compound & symmetry & system & functional & surface formation energy [J/m²] \\
\hline
Ga6V2Hf3 & Pmmn & (011) slab & r2SCAN meta-GGA & 1.8 \\